First-principles data

Compound  Space group  System  lab value  Functional  Remark  Result
Mn4CuGa2  I4/mmm  -  -  r2SCAN  -  largest atomic moment 3.78 μB; magnetisation 0.00 T; size of the spin polarisation at Fermi level 0.00 %; lead of parallel spins over the best other order -23 meV per magnetic atom
(100)-oriented SrAl5Si surface  P4/mmm  -  -  r2SCAN  -  surface energy 0.24 J/m²
ordered LiHf0.5Ti0.5IrGe0.5Si0.5  R3m  temperature: 900, bands: hse06, carriers: holes, doping: 19  -  perturbation theory (r2SCAN)  -  electronic permittivity, as AMSET was given it 16.0
(201)-oriented Y2InSi2 surface  P4/mbm  -  -  r2SCAN  -  work function 3.83 eV
Sc2Hf2C3Cl2  P-3m1  -  -  r2SCAN  -  density 6.52 g/cm³; energy above competing phases 19 meV/atom; cohesive energy 6.61 eV/atom; states at Fermi level 0.12 per eV per atom
SnAs (tin arsenide)  P6_3/mmc  temperature: 300  -  Boltzmann equation in r2SCAN+rVV10  without scattering by electrons  mean lattice thermal conductivity in r2SCAN with dispersion forces at 300 K 15.8 W/(m K); lattice thermal conductivity in its worst direction at 300 K by the Boltzmann equation in r2SCAN 2.46 W/(m K); ratio of the best direction's lattice thermal conductivity to the worst's at 300 K by the Boltzmann equation in r2SCAN 9.13
RhTaO4  I4_1md  -  -  HSE06  -  calculated least direct gap 2.76 eV
beta-chromic phosphate  -  -  -  PBEsol+U, of the electrons alone, at long wavelengths  -  birefringence 0.050; refractive index 2.028
Zn3Se2Cl2  P-4m2  -  -  a calculation of effective masses (r2SCAN on HSE06's structure, without spin-orbit coupling)  -  distance from the electrons' edge to the other spin's 0.00 eV; electrons' distance to the next band at their edge 1.24 eV; holes' least distance to the next band, among the states near their edge 0.00 eV; hole mass in the lightest direction 0.64 mₑ; hole mass in the heaviest direction 7.18 mₑ; distance from the holes' edge to the other spin's 0.00 eV
AgBSe2  I-42d  -  -  HSE06  -  calculated least direct gap 2.62 eV
SnAs2Te4  R-3m  -  -  r2SCAN+rVV10  with spin-orbit coupling  energy above competing phases 31 meV/atom
antiperovskite Ni3ZnC  -  -  -  r2SCAN  -  formation energy -0.05 eV per atom
ordered Mg0.5Zn0.5S  I-42d  temperature: 300  -  HSE06  -  lattice thermal conductivity along c at 300 K by the Boltzmann equation in HSE06 15.53 W/(m K)
TeSe  P1  -  Se0.5Te0.5 (alloy, P3121): optical gap 0.75 eV (approximate, nominal composition, optical absorption)  HSE06  -  calculated least direct gap 1.08 eV; calculated band gap with spin-orbit coupling 0.86 eV
Fe2O3 (iron sesquioxide)  C2/m  -  Fe2O3 (R-3c): formation enthalpy -825.5 kJ/mol (298 K)  HSE06  -  formation energy -1.73 eV per atom
SrCaSn2O6  R-3  -  -  HSE06  -  calculated least direct gap 4.81 eV; density 5.47 g/cm³; energy above competing phases 30 meV/atom
SrCdO2  I4_1/amd  -  -  r2SCAN's bands fitted to HSE06's (with spin-orbit coupling)  -  band gap of the bands used, in HSE06 with spin-orbit coupling, negative for an overlap 2.69 eV
Mg2CdAs2  Fdd2  (010) surface  -  r2SCAN+rVV10  -  surface energy 0.63 J/m²
ordered Sr0.5Ca0.5O  P4/mmm  -  -  r2SCAN  -  volume 15.6 Å³ per atom
CdI  R-3m  -  -  r2SCAN  -  electronic permittivity by r2SCAN 5.15
Ti5Fe7Sb4  P-43m  -  -  r2SCAN  -  volume 14.4 Å³ per atom
Mg3Al4C4S  P6_3/mmc  -  -  r2SCAN  -  formation energy -0.41 eV per atom
YBiO3  R-3  -  -  HSE06  -  net magnetic moment 0.00 μB per atom
Ru4Os5Ga3Al3Si9  P-1  temperature: 300  -  Boltzmann equation in r2SCAN  -  mean width of the phonons, as a share of their frequency, at 300 K by the Boltzmann equation in r2SCAN 1.09 %; share of the lattice thermal conductivity that is tunnelling between modes at 300 K by the Boltzmann equation in r2SCAN 8.58 %